V₂Fe (I4/mmm) by SevenNet-0 (machine-learned potential) → formation energy from the elements -0.2 eV per atom
La₄MgAgPb₂ (P4/mmm), (3+3) SL by DFT (PBEsol) → formation energy from the elements -0.4 eV per atom
LaBrClI (Pm), (3+3) SL by r2SCAN meta-GGA → formation energy from the elements -2.4 eV per atom
BaLi₂Ga (R3̄m) by SevenNet-l3i5 (machine-learned potential) → formation energy from the elements -0.2 eV per atom